Crystal  Symmetry  System  Method  Remark  On-site force constant of W (softest direction) [eV/Å²]  On-site force constant of W (intermediate direction) [eV/Å²]  On-site force constant of W (stiffest direction) [eV/Å²]
InP  -  W dopant on an In site, electrically neutral, paramagnetic with 1 unpaired e⁻  r2SCAN  sensitive to a small gap between the defect's levels  18.6  19.0  19.0
rutile GeO2  P42/mnm  W on Ge's site, charge +2  PBEsol  rough, as a distortion around the defect is nearly unstable  27.9  37.3  50.0